Simulation summary

According to PBEsol, W₂HfSnSe₈ [C2/m] has a mean distance between the selenium site and the 3 closest atoms of 2.622 Å.
At the rev-vdW-DF2 level, SnMoSe4 [P2/m] shows a mean distance between the selenium site and the 3 closest atoms of 2.675 Å.
According to rev-vdW-DF2, FeNbSe₄ [P2/m] has a mean distance between the selenium site and the 3 closest atoms of 2.509 Å.